{"formula": "As2Se3 in the amorphous state", "case": "one CH4 molecule, bottleneck geometry for a single cell: centre to nearest atom of the empty glass 2.43 Å, shortest guest–glass separation H···Se 2.44 Å", "xc": "transition-state theory on r2SCAN+rVV10", "remark": "not checked against measurements; a learned potential made the glass; a lower path may be missing; uncertain by an order of magnitude or more; a real film may be far more permeable", "cell-specific log10 permeability (mol/(m s Pa), dilute gas, T = 25 °C)": -29.1, "cell-specific log10 permeability (mol/(m s Pa), dilute gas, T = 200 °C)": -23.8, "cell-specific log10 permeability (mol/(m s Pa), dilute gas, T = 400 °C)": -21.1}